Calculated properties

Task: estimate the rev-vdW-DF2//r2SCAN+rVV10 result for the reaction SiHCl(g) → SiHCl* (addition to dangling bonds; the Si atom bridges the two sites) at the two atoms of one dimer (bare Si and bare Si) on 3C-SiC(001)-2×1, otherwise covered with H (in-plane supercell area 1.52 nm²) (remark: not checked against measurements; other bonds change too; the product isn't quite the equation's).
Answer: reaction energy with the separated reactants as the zero of energy, to the product -3.25 eV

Q: What does HSE06 give for the Ga-Nb pair (Ga<sub>Zr</sub>–Nb<sub>Zr</sub>) in monoclinic ZrO<sub>2</sub> (P2<sub>1</sub>/c, No. 14) (global-minimum configuration found for each charge state) (remark: the pair may not be bound; its two charges lie on unlike sites or axes; not checked against measurements)?
A: The E(-1/-2) - E<sub>VBM</sub> is 4.67 eV, the linear pressure coefficient of ε(-1/-2) − E<sub>VBM</sub> is 18 meV/GPa and the d[E<sub>C</sub> − ε(-1/-2)]/dP is -21 meV/GPa.

Task: estimate the r2SCAN with semicore states result for an In atom (bonded to 6 O at 2.02 to 2.49 Å) in amorphous In2O3 (defect-free, quenched sample 6) (remark: such values missed their lab check, which had only other elements; a learned potential made the glass).
Answer: ¹¹⁵In C_Q -326 MHz

Q: What does r2SCAN+rVV10 give for the band of the rock of GeH3 bonded to Ge (2 modes per cell) at the reacting site after the step Ge2H6(g) → Ge2H5* + H* (at the two atoms of one dimer (bare Ge and bare Ge)) on Si(001)-(2×1) slab with the remaining surface sites passivated by hydrogen (2.4 nm² per periodic cell) (remark: not checked against measurements; the product may have lower forms)?
A: The surface-normal component of the infrared intensity per cell is 7.5 km/mol.

Q: What does r²SCAN give for an O atom (bonded to 2 In and 1 Ga; 3.32 Å from the defect) at an O vacancy holding one H (charge +1; as H on metal; the missing O was bonded to 1 In and 2 Ga; nearest metals Ga at 1.6 Å, In at 2.1 Å, Ga at 2.1 Å, In at 3.5 Å and Ga at 3.7 Å) in amorphous indium gallium oxide with an atomic In:Ga ratio of 1:1 (remark: such values missed their lab check; a learned potential made the glass)?
A: The ¹⁷O C_Q is 5.11 MHz and the electric field gradient asymmetry parameter is 0.04.

Q: What does HSE06 (partly with r2SCAN force constants) + T-matrix and Boltzmann transport give for Cl incorporated on the P sublattice (Cl<sub>P</sub>) in zinc blende InP (F-43m, No. 216) (neutral, off-site Cl, vacancy–interstitial-like, defect concentration 1×10²⁰ cm⁻³) (remark: the same calculation in r2SCAN missed its lab check; rough, as an atom is too loosely held to be harmonic)?
A: The lattice thermal conductivity κ<sub>L</sub> at room temperature in the mass-only approximation for defect scattering is 71.4 W/m-K and the LTC at room temperature with the defect modelled solely by changes in interatomic force constants is 14.1 W/m-K.

Q: What does PBE0-D3(BJ)/SMD//B3LYP-D4 give for the wet-etch step in which aqueous Cl⁻ breaks the W-O bond of the WO<sub>3</sub> cluster model WO<sub>2</sub>(OH)-OWO<sub>2</sub>OH (3 additional explicit water molecules, 1 M etchant, pathway in which the metal first binds the incoming group) (remark: this method missed its lab check; includes the metal's uptake of water; the metal may hold too few waters; forms with a further bridge, which can be much lower, were left out)?
A: The G(reactant complex) − G(separated reactants) at 25 °C is -42.5 kJ/mol, the Gibbs energy of activation Δ‡G for TS1 measured from the isolated reactants (formation of the W-Cl bond, 25 °C) is -32.1 kJ/mol, the Gibbs free energy change from the separated reactants to the bond-intact intermediate bearing a new non-water ligand on the metal center at 25 °C is -35.8 kJ/mol and the G<sub>rel</sub> of the product complex (25 °C, reference: infinitely separated reactants) is -8.7 kJ/mol.

Q: What does r2SCAN-D4/SMD//B3LYP-D4 give for the aqueous cleavage of the Si-Si bond of SiHF2-SiH3 (a cluster model of silicon) by water (helped by NH3) (3 further explicit waters, etchant at 1 mol/L, associative path) (remark: this method missed its lab check)?
A: The G(reactant complex) − G(separated reactants) at 25 °C is 23.8 kJ/mol, the ΔG(separated reactants → TS1) for Si-O formation with 2 H transfers at 25 °C is 15.9 kJ/mol, the relative Gibbs energy of intermediate 1 (adduct, 25 °C, separated reactants = 0) is -25.7 kJ/mol, the ΔG(separated reactants → TS2) for Si–Si bond cleavage at 25 °C is 23.9 kJ/mol, the second-intermediate free energy referenced to the free reactants (bond broken, entering group bonded to the centre, 25 °C) is 8.5 kJ/mol and the free energy of the third transition state (2 hydrogen transfers) relative to the isolated reactants at 25 °C is 5.1 kJ/mol.

Q: What does r2SCAN+rVV10 give for a surface N atom (bonded to H and 3 Ti, and to In of the adsorbate; 0.1 Å above the adsorbate-free surface's top heavy atom) beside the adsorbed product of the step N-H* + InMe3 → N-InMe2* + CH4 on TiN(111), with a full layer of NH in the places of the next N (coverage 1.08 per nm²) (remark: an idealized termination; the product may have lower forms)?
A: The bond length d(N-H) is 1.02 Å, the minimum N–Ti bond length is 2.09 Å, the longest N-Ti bond distance is 2.20 Å and the N(surface)-In(adsorbate) bond distance is 2.40 Å.

Task: estimate the r2SCAN on HSE06 geometries result for Mo incorporated on the Ga sublattice (Mo<sub>Ga</sub>) in beta-Ga<sub>2</sub>O<sub>3</sub> (charge +2, spin 1/2, on the Ga site with 6 O at a mean 2.00 Å, about Cs symmetry, nucleus: O with 2 Ga at 1.89 to 2.07 Å and 1 Mo at 1.91 Å, 1.91 Å from the atom with the most spin, mean of 2 alike) (remark: in a test radical the isotropic part was over 25% off the all-electron value).
Answer: ¹⁷O isotropic hyperfine coupling constant -3.00 MHz and anisotropic ¹⁷O hyperfine coupling constant b (A∥ = a + 2b) -7.95 MHz

Task: estimate the HSE06 result for a V_O–S complex near the o-Hf<sub>0.5</sub>Zr<sub>0.5</sub>O<sub>2</sub>(100)/a-SiO<sub>2</sub> interface (located 0.7 Å inside the orthorhombic Hf<sub>0.5</sub>Zr<sub>0.5</sub>O<sub>2</sub> layer from interface 1) (remark: one site in one model; the defect moves or rebonds away from this site).
Answer: spin-only total magnetic moment of the supercell, charge state +5 1 μ_B, closest-neighbor bond length of the S atom, to O, charge state +5 1.480 Å, intrinsic atomic orbital charge, S atom, q = +5 1.80 e and Hirshfeld spin on the main spin-bearing atom, Zr, q = +5 0.40 μ_B

Task: estimate the r2SCAN+rVV10 result for Ca-doped polar orthorhombic Hf<sub>0.25</sub>Zr<sub>0.75</sub>O<sub>2</sub> (Pca2₁) with Ca on 3.12% of cation sites and charge-compensating vacancies on 1.56% of O sites (σ = 0, one Zr<sub>24</sub>Hf<sub>7</sub>CaO<sub>63</sub> SQS supercell, coherent polarization reversal with polar/spacer layer exchange).
Answer: average relative displacement of anions and cations on polarization reversal 0.539 Å and effective anion charge averaged over the switching path -1.97 e